[r²SCAN+D4] GaH2(BH4) (space group Cmcm): volume = 11.7 Å^3/atom